First-principles data

migration of chlorine in the plane of the coincidence interface between Rh(111) and the Ti-terminated (111) face of TiN, matched at 16:13 surface cells, rotated by 13.9°, TiN strained by -0.4% and -0.4% by DFT-PBEsol (remark: the same calculation in r2SCAN missed its lab check; an idealized interface) => migration barrier of the pair of substitutional Cl and a vacancy on Rh sites (along [-101]) 3.00 eV, migration barrier of the pair of substitutional Cl and a vacancy on Rh sites (along [1-21]) 3.00 eV, migration barrier of the Cl interstitial or interstitialcy (along [-101]) 2.05 eV, migration barrier of the Cl interstitial or interstitialcy (along [1-21]) 2.05 eV